DFT results

amorphous InGaZnO4 generated with a cooling rate of 3 K/ps, O atom (bonded to 1 Ga and 3 Zn; 2.68 Å from the defect) at interstitial H (charge -1; as H on metal; nearest metals Zn at 1.6 Å, Ga at 2.0 Å, Zn at 2.2 Å, Zn at 2.8 Å and Ga at 2.9 Å) by DFT (r2SCAN) (remark: such values missed their lab check; a learned potential made the glass; usually not the lowest form at this charge) => ¹⁷O NMR quadrupolar coupling parameter C_Q 2.00 MHz, asymmetry parameter of the nuclear quadrupole interaction 0.70
amorphous In-Ga-Zn oxide (In:Ga:Zn = 1:2:1), O atom (bonded to 1 In and 2 Ga; 2.73 Å from the defect) at an O vacancy holding one H (charge +1; as H on metal; the missing O was bonded to 1 In and 2 Ga; nearest metals Ga at 1.8 Å, In at 1.9 Å, Ga at 2.2 Å, Ga at 3.6 Å and Ga at 3.7 Å) by HSE06 on r²SCAN geometries (remark: such values missed their lab check; a learned potential made the glass; includes a lasting rearrangement of the glass) => ¹⁷O NMR quadrupolar coupling parameter C_Q 5.14 MHz
amorphous mixed oxide of indium, gallium and zinc in the atomic proportions 1:3:6, O atom (bonded to 1 Ga and 3 Zn; 3.60 Å from the defect) at interstitial H (charge +1; as a hydroxyl; nearest metals Zn at 2.4 Å, Zn at 2.5 Å, Zn at 2.7 Å, Ga at 2.9 Å and In at 2.9 Å) by LAK on r²SCAN geometries (remark: such values missed their lab check; a learned potential made the glass) => ¹⁷O NMR quadrupolar coupling parameter C_Q 1.89 MHz
In-Zn-O in the amorphous phase (In:Zn at. ratio 1:1), O atom (bonded to 3 In and 1 Zn at 2.09 to 2.22 Å), pristine, quenched model 4 by DFT (r2SCAN) (remark: such values missed their lab check; a learned potential made the glass) => ¹⁷O NMR quadrupolar coupling parameter C_Q -2.04 MHz, asymmetry parameter of the nuclear quadrupole interaction 0.41
amorphous In-Ga-Zn oxide (In:Ga:Zn = 2:2:1), O atom (bonded to 1 In, 1 Ga and 2 Zn at 1.94 to 2.29 Å), defect-free, quenched sample 4 by LAK on r²SCAN geometries (remark: such values missed their lab check; a learned potential made the glass) => ¹⁷O NMR quadrupolar coupling parameter C_Q 2.72 MHz
amorphous mixed oxide of indium, gallium and zinc in the atomic proportions 1:1:2, O atom (bonded to 2 Ga and 1 Zn; 2.76 Å from the defect) at interstitial H (charge -1; as H on metal; nearest metals Zn at 1.7 Å, Zn at 1.7 Å, Ga at 2.5 Å, Zn at 3.0 Å and Ga at 3.2 Å) by DFT (r2SCAN) (remark: such values missed their lab check; a learned potential made the glass; usually not the lowest form at this charge) => ¹⁷O NMR quadrupolar coupling parameter C_Q 5.01 MHz, asymmetry parameter of the nuclear quadrupole interaction 0.77
amorphous mixed oxide of indium, gallium and zinc in the atomic proportions 4:2:3, O atom (bonded to 3 In and 1 Zn; 2.83 Å from the defect) at interstitial H (charge -1; as a hydroxyl; nearest metals Zn at 2.4 Å, In at 2.6 Å, In at 2.6 Å, In at 3.0 Å and In at 3.0 Å) by LAK on r²SCAN geometries (remark: such values missed their lab check; a learned potential made the glass; it may ionize in a larger cell; metals trap two of the electrons, and in HSE06 such forms are almost never as stable as charge +1; includes a lasting rearrangement of the glass) => ¹⁷O NMR quadrupolar coupling parameter C_Q -4.36 MHz
amorphous In-Ga-Zn oxide (In:Ga:Zn = 1:1:4), O atom (bonded to 4 Zn at 1.96 to 2.05 Å), defect-free, quenched sample 3 by HSE06 on r²SCAN geometries (remark: such values missed their lab check; a learned potential made the glass) => ¹⁷O NMR quadrupolar coupling parameter C_Q 4.20 MHz
amorphous mixed oxide of indium, gallium and zinc in the atomic proportions 1:3:2, O atom (bonded to 1 In, 1 Ga and 2 Zn at 1.88 to 2.21 Å), pristine, quenched model 7 by LAK on r²SCAN geometries (remark: such values missed their lab check; a learned potential made the glass) => ¹⁷O NMR quadrupolar coupling parameter C_Q -2.13 MHz
amorphous mixed oxide of indium, gallium and zinc in the atomic proportions 4:1:1, O atom (bonded to 3 In and 1 Zn at 1.97 to 2.16 Å), pristine, quenched model 3 by LAK on r²SCAN geometries (remark: such values missed their lab check; a learned potential made the glass) => ¹⁷O NMR quadrupolar coupling parameter C_Q 1.97 MHz
amorphous mixed oxide of indium, gallium and zinc in the atomic proportions 2:1:1, O atom (bonded to 4 In; 3.02 Å from the defect) at interstitial H (charge -1; as H on metal; nearest metals In at 1.8 Å, Ga at 2.4 Å, In at 2.6 Å, In at 3.2 Å and Zn at 3.4 Å) by LAK on r²SCAN geometries (remark: such values missed their lab check; a learned potential made the glass; usually not the lowest form at this charge; includes a lasting rearrangement of the glass) => ¹⁷O NMR quadrupolar coupling parameter C_Q -1.04 MHz
Ga-Zn-O in the amorphous phase (Ga:Zn at. ratio 1:1), O atom (bonded to 3 Ga at 1.81 to 1.93 Å), pristine, quenched model 1 by HSE06 on r²SCAN geometries (remark: such values missed their lab check; a learned potential made the glass) => ¹⁷O NMR quadrupolar coupling parameter C_Q 5.49 MHz